Calculated properties

monoclinic Sn2HfGeP4 (space group Cm); DFT (PBEsol) (remark: without LO-TO splitting); maximum zone-center phonon frequency (no LO-TO splitting) 407 1/cm